Benchmark for zinc-blende CdS

Band gap. Experiment gives 2.53 eV (zincblende, 0 K, direct) and 2.42 eV (sphalerite, 298 K). Calculations give 2.01 eV with GW (G₀W₀@LDA), 2.66 eV with DD-RSH-CAM with spin-orbit coupling, 0.81 eV with LDA (VWN), 1.87 eV with GW (G₀W₀@PBEsol), 2.50 eV with GW (G₀W₀@HSE06), 1.93 eV with GW (G₀W₀@PBE), 1.04 eV with PBE, 2.60 eV with DD-RSH-CAM, 1.53 eV with r2SCAN, 1.55 eV with r2SCAN+D3(BJ), 2.74 eV with PBE0, 1.92 eV with HSE03, 1.00 eV with PBEsol and 2.31 eV with GW (G₀W₀@r2SCAN).

Electron mobility at 300 K. Experiment gives 20 cm²/(V s) (sphalerite). Calculations give 263 cm²/(V s) with AMSET (r2SCAN's bands fitted to HSE06's, with spin-orbit coupling), 384.9 cm²/(V s) with PBEsol on HSE06 bands + SOC and 261 cm²/(V s) with AMSET without the carriers' screening of phonons (r2SCAN's bands fitted to HSE06's, with spin-orbit coupling).

Lattice constant a. Measurements give 5.825 Å (zincblende, 298 K), 5.81 Å (zincblende, 298 K) and 5.82 Å (zincblende, synthetic). Calculations give 5.859 Å with SCAN, 5.833 Å with PBEsol, 6.038 Å with BLYP, 5.773 Å with LDA, 5.935 Å with rVV10, 5.932 Å with PBE, 5.886 Å with HSE06, 5.848 Å with r2SCAN+D3, 5.835 Å with revPBE+D3, 5.882 Å with PBE0, 5.818 Å with HSEsol, 5.866 Å with optB86b-vdW, 5.808 Å with HSE06+D3 and 5.883 Å with r2SCAN.